Simulation summary

Crystal; Case; Method; Result
SiCl2(ads) on CoSi2(110) with Co/Si termination; -; rev-vdW-DF2; "shortest bond from adsorbate Si to surface Co 2.20 Å; shortest bond from adsorbate Si to surface Si 2.42 Å; longest Cl-Si bond length within the adsorbate 2.09 Å"
Si2(ads) on CoAl(110) with Al/Co termination; -; rev-vdW-DF2; "shortest bond from adsorbate Si to surface Co 2.27 Å; shortest bond from adsorbate Si to surface Al 2.73 Å; Si-Si bond length within the adsorbate 2.51 Å"
SiI4 adsorption complex on clean Co(0001); coverage 1.19 per nm², reacted: split into Si (on Co) and 4 × I (on Co), 4 I-Si bonds opened; rev-vdW-DF2; shortest bond from adsorbate Si to surface Co 2.23 Å